First-principles data

V_Si near the interface of Hf0.5Zr0.5O2 over SiO2 on Si(001), upper Si(001)/SiO2 interface 1, 7.2 Å into the Si, site with 4 Si bonding partners, EF at the VBM of Si, against Si | HISS (remark: one site in one model; a nearby site is lower; a lower state of another sort isn't counted; not checked against measurements) | formation energy (q = +2) 4.24 eV | formation energy (q = +1) 4.22 eV | formation energy (q = 0) 4.78 eV